| crystal | space group | case | theory | result |
|---|---|---|---|---|
| RbSi2 | P-3m1 | - | rev-vdW-DF2 | volume 26.8 Å³ per atom |
| Bi$_{6}$SnPbLiNa | #160 | - | r2SCAN+rVV10 | volume 31.5 Å³ per atom |
| PbTi$_{2}$Hf$_{3}$B$_{8}$ | #187 | - | r2SCAN | bulk modulus 207 GPa |
| Co8Pt | P-31m | - | r2SCAN | net magnetic moment 1.71 μB per atom |
| Rh$_{3}$AlCo$_{2}$S$_{8}$ | #160 | - | HSE06 | calculated least direct gap 1.00 eV |
| CrAlP$_{2}$O$_{2}$N$_{4}$ | #11 | - | HSE06 | calculated least direct gap 4.15 eV |
| YCa$_{4}$O$_{5}$ | #87 | - | r2SCAN | volume 13.7 Å³ per atom |
| Zr$_{3}$B$_{4}$N | #166 | (10$\bar{1}$4) face | PBEsol | work function 3.68 eV |
| Y$_{2}$Ba$_{2}$K$_{4}$Se$_{6}$IBr | #6 | gap: G0W0, wavelength: 193, period: 100, width: 30, height: 150 | r2SCAN with the gap of G0W0 from r2SCAN, with independent particles | film's refractive index n at 193 nm 2.33; film's extinction coefficient k at 193 nm 0.96 |
| Ga$_{3}$ZnCu$_{3}$ | #99 | - | r2SCAN | net magnetic moment 0.00 μB per atom |
| TaAgTe$_{2}$ | #186 | - | r2SCAN+rVV10 | density 9.18 g/cm³; energy above competing phases 150 meV/atom; cohesive energy 4.30 eV/atom; states at Fermi level 0.02 per eV per atom |
| Ti$_{2}$CaO$_{4}$ | #63 | - | r2SCAN+U with independent particles and r2SCAN+U's gap, at long wavelengths | long-wave birefringence by independent particles 0.011; long-wave refractive index by independent particles 2.25 |